Computed values

mBJ gives CuAl2BiSe2 [I-4m2] a conduction-band effective mass of 0.11 m_e.
r2SCAN+D3(BJ) predicts that YInSe3 [R3m] has a formation energy from the elements of -1.43 eV/atom.
SevenNet-0 (machine-learned potential) predicts that K2InH5 [P4/mmm] has a single-crystal elastic constant C44 of 13.31 GPa, a VRH Poisson's ratio of 0.254, a longitudinal sound velocity vl (polycrystalline) of 3.520 km/s, a polycrystalline transverse sound velocity of 2.022 km/s and a Debye temperature ΘD from the average sound velocity of 260.5 K.
r²SCAN gives Au3Sn6Bi2Sb [C2/m] a density of electronic states g(E) within roughly 0.4 eV on either side of the Fermi level of 0.463 states/eV per atom, a Γ-point frequency of the computational cell's topmost phonon branch of 122.8 cm^-1 and an AuSn2Sb–AuSn2Bi mixing energy (R-3m endmembers as reference) of 0.814 meV/atom.